DFT results

Task: estimate the r2SCAN meta-GGA result for the (310) surface plane of orthorhombic YHf₂WRe₅ in C222₁.
Answer: E_surf 2.7 J/m^2

Q: What does r2SCAN meta-GGA give for the (301) surface plane of orthorhombic Ru₂RhGe₃ in P2₁2₁2₁?
A: The E_surf is 1.4 J/m^2.

Task: estimate the r2SCAN meta-GGA result for the (011) surface plane of orthorhombic La₃Ru in Pnma.
Answer: E_surf 0.7 J/m^2

Q: What does r2SCAN meta-GGA give for the (012) surface plane of orthorhombic ScHf₂ZrN₅ in Cmcm?
A: The E_surf is 1.8 J/m^2.

Task: estimate the r2SCAN meta-GGA result for the (201) surface plane of orthorhombic Zr₈ZnAl₅ in Cmmm.
Answer: E_surf 2.0 J/m^2

Task: estimate the r2SCAN meta-GGA result for the (0001) surface plane of rhombohedral SrCa₃P₂I₂ in R3̄m (remark: may be polar).
Answer: E_surf 0.9 J/m^2

Q: What does r2SCAN meta-GGA give for the (111) surface of Zn4In6Se13 in I-43m (remark: perhaps lowered by a distortion)?
A: The E_surf is 0.3 J/m^2.

Task: estimate the r2SCAN meta-GGA result for the (101) surface of Sc4Co2GaGe in P4/mmm.
Answer: E_surf 1.7 J/m^2